ScTiSi (P4/nmm), (001) surface, 7.2 Å film
functional: HSE06
density of states within about 0.2 eV of the Fermi level: 0.368 states/eV per atom

Au3Ag8, (100) film, around 9 Å thick, {510} surface in the parent cubic setting, substitutional Pd on the outermost Ag sites
functional: r2SCAN
density of states within about 0.2 eV of the Fermi level: 0.291 states/eV per atom